Simulation summary

* K3Gd(C2O4)3·3H2O (P-1, triclinic): r²SCAN+rVV10 onset of opposite-spin states below the top of the valence band 0.00 eV, E_CBM(opposite spin) − E_CBM 0.01 eV
* AgF12Nb2 (P-1, triclinic): r²SCAN+rVV10 onset of opposite-spin states below the top of the valence band 0.13 eV, E_CBM(opposite spin) − E_CBM 3.17 eV
* LiSrWF8 (I-4): r²SCAN+U onset of opposite-spin states below the top of the valence band 2.46 eV, E_CBM(opposite spin) − E_CBM 0.46 eV
* C20H16N14Ni (P-1): r²SCAN+rVV10 onset of opposite-spin states below the top of the valence band 0.40 eV, E_CBM(opposite spin) − E_CBM 0.04 eV